Calculated properties

We ran PBEsol on ordered Hf0.5Zr0.5Ge2 (C2/m) (2/2 SL) and found that its enthalpy of formation is -0.64 eV per atom. When Ce2Au2SiGe (P3m1) (1/1 SL) is calculated with PBEsol, the enthalpy of formation is -0.73 eV per atom. We ran optB88-vdW on Sr2CoGe (R3m) (remark: doubtful: it includes the strain energy of another functional's geometry) and found that its enthalpy of formation is -0.30 eV per atom. When V4MnCrAl2 (P-4m2) (1/1 SL) is calculated with LDA (remark: doubtful: it includes the strain energy of another functional's geometry), the enthalpy of formation is -0.17 eV per atom. We ran vdW-DF-cx on InBiV2O8 (P2/c) (2/2 SL) (remark: doubtful: it includes the strain energy of another functional's geometry) and found that its enthalpy of formation is -2.18 eV per atom. When ScTaIr2Sb2 (Pmn21) is calculated with PBEsol, the enthalpy of formation is -0.77 eV per atom. When CsKCAs2 (Cm) (1/1 SL) is calculated with PET-OMAD-S (machine-learned potential), the enthalpy of formation is 0.08 eV per atom. We ran HSE06 on BaSrOTe (P4/nmm) (1/1 SL) and found that its enthalpy of formation is -2.38 eV per atom.